Computed values

At the r²SCAN+rVV10 level, an In₃S₆Sb(1 0 1̄) slab [P2₁/m, monoclinic] shows a surface energy per unit area of 0.25 J m-2.
At the r²SCAN, with independent particles level, MgTlIn [P-62m] shows a film extinction coefficient at 193 nm of 1.62 and a film n at 193 nm of 0.25.
At the r²SCAN+U level, CaCu2V2O8 [P-1] shows a G of 34 GPa and a Young's modulus E of 88 GPa.
At the r²SCAN+rVV10 level, PtSbTe [P2₁3, cubic] shows a ħω_p,a of 4.03 eV, a plasma frequency for light polarized along b of 4.03 eV, a plasma frequency along the c axis of 4.03 eV and a plasma frequency maximized over polarization directions of 4.03 eV.